crystal	case	functional	remark	vertical transition level relative to the a-InGaZn₄O₇ valence band maximum, q = +2 → +3 [eV]	lattice relaxation energy following the vertical +2 → +3 transition [eV]	mass-weighted displacement ΔQ between charge states +3 and +2 [amu^½ Å]
near-interface N_O in an a-HfO₂/a-InGaZn₄O₇ stack	0.8 Å into the amorphous InGaZn4O7 from interface 2, at a site bonded to 1 Hf + 1 In + 2 Zn	HSE06	one site in one model; a metastable level; the glass itself may hold the carrier; includes a wider rearrangement of the stack; not converged with the cell's size; this method missed its lab check; includes rebonding	0.28	1.80	20.0